[r²SCAN+U] trigonal PaNpVO6 in P-31c, trigonal: cell volume per atom = 13.8 Å3/atom
[DFT (r2SCAN)] CuGa4Al in I4/mcm: cell volume per atom = 16.4 Å3/atom
[DFT (r2SCAN)] monoclinic Cu2HfTeS2 in C2/m, monoclinic: cell volume per atom = 22.4 Å3/atom
[DFT (r2SCAN)] monoclinic MnSiB in P21/m, monoclinic: cell volume per atom = 9.8 Å3/atom
[DFT (r2SCAN)] monoclinic ZnGe2As3 in Cc, monoclinic: cell volume per atom = 23.5 Å3/atom
[DFT (r2SCAN)] orthorhombic ScZnGe in Pnma, orthorhombic: cell volume per atom = 17.3 Å3/atom
[r²SCAN+rVV10] monoclinic RbCoCrTe3 in P21/m, monoclinic: cell volume per atom = 29.3 Å3/atom
[DFT (r2SCAN)] tetragonal CaHf4Pd5 in P4/mmm, tetragonal: cell volume per atom = 19.0 Å3/atom